DFT results

HSE03 run on monoclinic InCu7O4 (C2/m), +1.5% (001) biaxial strain finished: calculated energy band gap = 1.0 eV
rev-vdW-DF2 run on trigonal H2CoO2 (P-3m1), +1.6% (0001) biaxial strain finished: calculated energy band gap = 0.0 eV
LDA run on CdI2-type MgI2 finished: calculated energy band gap = 3.3 eV
PBE0@PBE run on Cd2SSe, sheet finished: calculated energy band gap = 1.7 eV
PBE0@PBE run on Cs2AgSbI6 double perovskite finished: calculated energy band gap = 1.6 eV
PBE run on K2Sn2AsSb (P3m1), +2% uniaxial strain along [1-100] finished: calculated energy band gap = 0.2 eV
PBE0 run on rhombohedral Ga2PAs (R3m), in the In2PAs lattice finished: calculated energy band gap = 0.8 eV [measured: unstrained GaP0.5As0.5 (alloy, F-43m): band gap = 2.05 eV]
PBE+D3 run on Al2AsSb (R3m), +0.75% biaxial strain in the (0001) plane finished: calculated energy band gap = 0.4 eV
r²SCAN run on NaAu2 (Fd-3m), -1.5% biaxial strain in the (001) plane, other dimensions held finished: calculated energy band gap = 0.0 eV
HSE06@PBE run on trigonal Al3P2As (P3m1), +0.75% (10-10) biaxial strain finished: calculated energy band gap = 1.9 eV
HSE06@PBE run on rhombohedral In3GaO6 (R3), +2% biaxial (0001) strain at constant perpendicular cell length finished: calculated energy band gap = 2.6 eV
GLLB-SC run on ScAsSe2Te, sheet finished: calculated energy band gap = 1.9 eV
HSE06 run on SbB3N4 (Amm2) finished: calculated energy band gap = 0.0 eV
HSE06@PBE run on MgHgF4 (Cmmm), +1.6% biaxial strain in the (100) plane, other dimensions held finished: calculated energy band gap = 4.0 eV
PBE run on Cd2ZnTe3 (P3m1) finished: calculated energy band gap = 0.6 eV
r²SCAN run on tetragonal Cs2SnBrClI4 (I4mm), +1.5% (001) biaxial strain finished: calculated energy band gap = 0.9 eV